Simulation summary

At the r2SCAN and r2SCAN+rVV10 level, SeO2 (space group Cc) (remark: signs depend on the cell's orientation) shows an ions' part of the Pockels coefficient (r11) of -6.52 pm/V, an ions' part of the Pockels coefficient (r51) of -6.19 pm/V, an ions' part of the Pockels coefficient (r23) of 3.75 pm/V, an ions' part of the Pockels coefficient (r33) of 2.14 pm/V, an ions' part of the Pockels coefficient (r53) of -2.13 pm/V and an ions' part of the Pockels coefficient (r62) of 1.94 pm/V.

At the r2SCAN level, LaIn(AsO4)2 (space group I-4) (remark: signs depend on the cell's orientation) shows an ions' part of the Pockels coefficient (r63) of 1.55 pm/V, an ions' part of the Pockels coefficient (r13) of 0.61 pm/V, an ions' part of the Pockels coefficient (r41) of 0.44 pm/V and an ions' part of the Pockels coefficient (r51) of 0.09 pm/V.

According to r2SCAN, Y2VO4(AsO4) (space group I-4m2) (remark: signs depend on the cell's orientation) has an ions' part of the Pockels coefficient (r13) of -0.75 pm/V and an ions' part of the Pockels coefficient (r51) of 0.32 pm/V.

At the r2SCAN level, CdGa4As4Se (space group R3m) (remark: signs depend on the cell's orientation) shows an ions' part of the Pockels coefficient (r33) of 1.29 pm/V, an ions' part of the Pockels coefficient (r22) of -1.03 pm/V, an ions' part of the Pockels coefficient (r51) of -0.48 pm/V and an ions' part of the Pockels coefficient (r13) of -0.53 pm/V.

At the r2SCAN level, PtSi3P2 (space group P1) (remark: signs depend on the cell's orientation) shows an ions' part of the Pockels coefficient (r12) of 0.11 pm/V, an ions' part of the Pockels coefficient (r61) of 0.00 pm/V, an ions' part of the Pockels coefficient (r21) of 0.17 pm/V, an ions' part of the Pockels coefficient (r41) of -0.06 pm/V, an ions' part of the Pockels coefficient (r52) of 0.01 pm/V and an ions' part of the Pockels coefficient (r62) of -0.08 pm/V.

According to r2SCAN, RuAsP (space group Pmn21) (remark: signs depend on the cell's orientation) has an ions' part of the Pockels coefficient (r33) of 0.60 pm/V, an ions' part of the Pockels coefficient (r13) of 1.41 pm/V, an ions' part of the Pockels coefficient (r23) of 0.74 pm/V, an ions' part of the Pockels coefficient (r51) of 0.34 pm/V and an ions' part of the Pockels coefficient (r42) of 0.03 pm/V.

At the r2SCAN and r2SCAN+rVV10 level, CsSmSiS4 (space group P212121) (remark: signs depend on the cell's orientation) shows an ions' part of the Pockels coefficient (r52) of 0.52 pm/V, an ions' part of the Pockels coefficient (r41) of 0.13 pm/V and an ions' part of the Pockels coefficient (r63) of 0.14 pm/V.

According to r2SCAN, Ca2LaTaN4 (space group Pmn21) (remark: signs depend on the cell's orientation) has an ions' part of the Pockels coefficient (r33) of -3.20 pm/V, an ions' part of the Pockels coefficient (r23) of 1.71 pm/V, an ions' part of the Pockels coefficient (r13) of 1.58 pm/V, an ions' part of the Pockels coefficient (r42) of 0.41 pm/V and an ions' part of the Pockels coefficient (r51) of 0.36 pm/V.